Simulation summary

[r2SCAN with HSE06 band edges] rocksalt cadmium monosulfide, cadmium antisite on the sulfur site: transition level ε(+2/+1) measured from the VBM = 1.22 eV, transition level ε(+2/+1) measured down from the CBM = 0.02 eV, transition level ε(+1/0) measured from the VBM = 1.23 eV, transition level ε(+1/0) measured down from the CBM = 0.00 eV
[HSE06 hybrid DFT] sillimanite (Al2SiO5) [Pnma], interstitial Si: transition level ε(−3/−4) measured from the VBM = 6.87 eV, transition level ε(−3/−4) measured down from the CBM = 0.20 eV
[HSE06 hybrid DFT] monoclinic LiAsSe2 [Cc, No. 9], selenium vacancy, site at 0.01 0.26 0.52, multiplicity 4, Wyckoff letter a (remark: further charges may be stable): transition level ε(+2/+1) measured from the VBM = 0.59 eV, transition level ε(+2/+1) measured down from the CBM = 0.69 eV
[HSE06 hybrid DFT] DyBi2O4I [P4/mmm], I on O's site (remark: 4f levels left out): transition level ε(+1/0) measured from the VBM = 2.17 eV, transition level ε(+1/0) measured down from the CBM = 0.00 eV
[r2SCAN with HSE06 band edges] Cu3PSe3S [Cm], interstitial H: transition level ε(+1/−1) measured from the VBM = 0.51 eV, transition level ε(+1/−1) measured down from the CBM = 0.62 eV
[r2SCAN with HSE06 band edges] monoclinic discandium trisulfide (Sc2S3) [C2/m, No. 12], scandium vacancy, 2d site at (0, 0.5, 0.5): transition level ε(+1/−1) measured from the VBM = 0.68 eV, transition level ε(+1/−1) measured down from the CBM = 1.24 eV, transition level ε(−1/−3) measured from the VBM = 0.70 eV, transition level ε(−1/−3) measured down from the CBM = 1.21 eV
[r2SCAN with HSE06 band edges] triclinic SrSi7P10 [P1, No. 1], silicon antisite on the phosphorus site, site at 0.92 0.64 0.16, multiplicity 1, Wyckoff letter a: transition level ε(+1/−1) measured from the VBM = 0.98 eV, transition level ε(+1/−1) measured down from the CBM = 0.38 eV
[DD-RSH-CAM] TiSn9O20 [C2/m], O vacancy, site 4i at 0.06 0 0.25 (remark: further charges may be stable): transition level ε(+2/0) measured from the VBM = 3.66 eV, transition level ε(+2/0) measured down from the CBM = 0.81 eV
[DD-RSH-CAM] SrCa(CO3)2 [Pmc21], interstitial H: transition level ε(+1/−1) measured from the VBM = 5.40 eV, transition level ε(+1/−1) measured down from the CBM = 4.04 eV
[r2SCAN with HSE06 band edges] Zn2Ge2AsP3 [C2], P vacancy, site 2b at 0 0.76 0.5 (remark: further charges may be stable): transition level ε(0/−1) measured from the VBM = 0.79 eV, transition level ε(0/−1) measured down from the CBM = 1.01 eV
[r2SCAN with HSE06 band edges] monoclinic sodium gallium oxide (Na8Ga2O7) [P2_1/c, No. 14], nitrogen atom occupying an oxygen lattice site, 4e site (0.4, 0.7, 0.72): transition level ε(0/−1) measured from the VBM = 2.43 eV, transition level ε(0/−1) measured down from the CBM = 1.55 eV
[HSE06 hybrid DFT] cubic lutetium aluminium garnet (Lu3Al5O12) [Ia-3d, No. 230], zirconium atom occupying a lutetium lattice site: transition level ε(+1/0) measured from the VBM = 5.00 eV, transition level ε(+1/0) measured down from the CBM = 1.64 eV, transition level ε(0/−1) measured from the VBM = 6.49 eV, transition level ε(0/−1) measured down from the CBM = 0.15 eV